Calculated properties

## rhombohedral CdPb₄STe₄ in R3m, under +3.6% shear between [112̄0] and [11̄00]
HSE06 results
lowest zone-center optical phonon frequency (negative if imaginary): 21.48 cm-1

## orthorhombic C₂TiW in Amm2
AM05 results
remark: doubtful: it includes the strain energy of another functional's geometry
ΔE_f: -0.18 eV atom⁻¹

## rhombohedral Al₄CuRh in R3̄m
r2SCAN results
ρ_0 × λ (∥ c): 12.49 10⁻¹⁶ Ω m²

## monoclinic titanium orthosilicate in P2/c
PBEsol results
computed bandgap energy: 2.33 eV

## monoclinic As₂AuGe in C2/m, at 10 GPa
HSE06 results
volume per atom: 18.1 Å³/atom

## orthorhombic HfSe₄Sr₂ in Pbam, in the Sr₂HfS₄ lattice
r2SCAN results
lowest zone-center optical phonon frequency (negative if imaginary): 35.62 cm-1

## RbGeP in R3m
r²SCANh+SOC results
computed E_g^dir: 1.521 eV

## orthorhombic AgBrI₂K₂ in Immm
r2SCAN results
computed bandgap energy: 2.76 eV